Crystal; Case; Theory; Remark; Core-level C 1s binding-energy shift (relative to C bonded to H and 2 C in gaseous Hthd) [eV]
amorphous SiO2 with 2.1 OSiMe3 and 2.1 OH per nm²; "C atom (in C11H20O2; bonded to H and 2 C) of reacted 2,2,6,6-tetramethyl-3,5-heptanedione (enol) (turned into C12H23O2 (with CH3 from the slab, on Si)), coverage 0.69 per nm²"; PBEsol ΔSCF on r2SCAN+rVV10 geometries; "not checked against measurements; one small patch, and a learned potential made the glass; the surface is metastable, as it has a lower form; other products may be lower"; -1.35